Calculated properties

Cu2VO3(AsO4) (Cc), temperature: 300
functional: Boltzmann equation in r2SCAN+U
remark: without scattering by spins
average lattice thermal conductivity at room temperature from the Boltzmann transport equation with r2SCAN+U: 1.20 W/m·K
smallest eigenvalue of the κ_lat tensor (r2SCAN+U, T = 300 K): 0.74 W/m·K
r2SCAN+U Boltzmann-transport phonon thermal conductivity anisotropy factor (highest/lowest direction) at room temperature: 1.98

kyawthuite (bismuth antimonate)
functional: r2SCAN+rVV10
bulk modulus B_0: 111 GPa

(0001)-oriented Mg2ZnAs2 surface (P3m1, trigonal)
functional: r²SCAN
surface energy: 0.66 J/m²

AgMg3Se4 (I-42m, tetragonal)
functional: r2SCAN+rVV10
principal plasma energy ratio ħω_p,mid/ħω_p,max: 1
solar absorptance of a flat surface: 80 %
daylight transmittance at a film thickness of 10 nm: 94 %
−Re(ε)/Im(ε) at a wavelength of 633 nm: 0.00
633 nm reflectivity: 8 %
polarization-dependent reflectance difference (633 nm): 6 points

ScTiSb (P4/nmm, tetragonal)
functional: r2SCAN+rVV10
average volume per atom: 20.8 A^3/atom

Sr2DyMoO6 (P2_1/c, monoclinic)
functional: HSE06
formation energy per atom: -2.86 eV/atom

NbV3O10 (P-4m2, tetragonal)
functional: r2SCAN+rVV10
magnetic moment per atom: 0.00 μB/atom

Ag2InF6 (P321, trigonal)
functional: r²SCAN
formation energy per atom: -1.93 eV/atom